Simulation summary

Compound  Method  Remark  Em of the substitutional Ta–Cu vacancy pair along [1-10] [eV]  Em of the substitutional Ta–Cu vacancy pair along [11-2] [eV]
Ta GB diffusion in fcc Cu (along the Σ3(111)[1-10] STGB)  PBEsol  the same calculation in r2SCAN missed its lab check  0.75  0.75